Computed values

tetragonal intermetallic NbAl$_{3}$ (space group I4/mmm), D0₂₂, (110)[1$\bar{1}$0] shear, other stress components relaxed by DFT (r2SCAN) → distance between the Nb-Al neighbours that the load stretches most (at 17.5% shear strain) 3.030 Å